PET-MAD-S 1.6 (machine-learned potential) run on Al3Ni2 (space group Immm), (100) in-plane biaxial strain of +1% finished: energy difference ΔE with respect to the unstrained lattice = 2.032 meV per atom, mean in-plane stress (negative in compression) = 2.378 GPa
DFT (r2SCAN) run on ilmenite NaNbO3, (0001) in-plane biaxial strain of +1% (remark: without LO-TO splitting) finished: top zone-centre optical mode = 785 1/cm
PET-OMat-S (machine-learned potential) run on YAgSn (space group F-43m) finished: formation energy from the elements = -0.56 eV/atom
hybrid DFT (HSE06) run on AgCdGaSe3 (space group Cm) finished: calculated electronic band gap = 0.84 eV
hybrid DFT (HSE06) run on Al2BNP2 (space group Cm) finished: frequency of the lowest Γ-point optical mode (negative values denote imaginary frequencies) = 187.8 1/cm
DFT (r2SCAN) run on Sr2InO3Cl (space group P4/nmm) finished: hole effective mass (harmonic mean over directions) = 0.850 m0
PET-OMAD-S (machine-learned potential) run on Ge3Si (space group P-4m2), -1.5% uniaxial strain along [001] finished: energy difference ΔE with respect to the unstrained lattice = 1.332 meV per atom, uniaxial stress (+ tensile, − compressive) = -1.242 GPa
optB88-vdW run on Ni3SeO5 (space group R3) finished: mean density of states in a window of roughly ±0.4 eV centred on EF = 0.645 states/eV per atom, spin polarisation in the vicinity of the Fermi level = -0.66 %, largest atomic spin magnetic moment = 0.399 μB